1. Ga1 Sb1 Te3, two-dimensional (2D) nanosheet: RPBE (remark: doubtful) vacuum work function 4.40 eV
2. MoSi2-type Hf2Cu (space group I4/mmm), (110) surface, 8.8 Å film: SevenNet-l3i5 (machine-learned potential) surface energy σ 1.40 J/m2
3. Pt2 S1 Se7 Sn2, two-dimensional (2D) nanosheet: SevenNet-l3i5 (machine-learned potential) mixing energy relative to isostructural SnPtS4 and SnPtSe4 sheets 2.239 meV/atom
4. HfZr3Au6In6 (space group I-42m), Sn substituting for In (next to 4 Au, 2 Hf, 4 In and 2 Zr), 16.7% Sn: optB88-vdW electronic density of states near the Fermi level (within about 0.4 eV) 0.587 states/eV per atom
5. Ga1 In2 Se3 (space group Cm, monoclinic): PBE+D3(BJ) electron effective mass 0.08 m_e
6. Al2 Ga1 N3 (space group P6_3mc, hexagonal), Ge replacing Ga, 1 in 8: PET-MAD-S 1.6 (machine-learned potential) ΔE_sub 0.54 eV
7. Pb3 S1 Se1 Te1 (space group P3m1, trigonal), (11-20) slab, 6.5 Å film: GGA-PBE computed band gap 0.54 eV
8. cubic rubidium sulfide, (111) slab, 13.6 Å film: PBE+D4 computed band gap 1.84 eV
9. sodium hydride (space group I4/mmm, tetragonal), neutral interstitial H, under +0.5% of biaxial strain in the (001) plane, 32-atom cell: HSE06@PBE computed maximum gap around the Fermi energy 2.414 eV, computed E_gap (HOMO-LUMO) 1.309 eV, total magnetic moment per cell 1 μ_B, maximum atom-resolved spin moment 0.065 μ_B
10. hexagonal close-packed zinc, (10-10) slab, 13.6 Å film: DFT-LDA (remark: doubtful) electronic density of states near the Fermi level (within about 0.4 eV) 0.233 states/eV per atom
11. MgO (space group Fm-3m), (001) surface, 6.4 Å film: HSE ionization potential 6.34 eV [expt.: MgO (Fm-3m): ionisation energy = 6.7 eV (MIES)]
12. ordered Mg0.75Zn0.25S (space group Cmmm, orthorhombic): BLYP+D3 formation enthalpy -1.53 eV per atom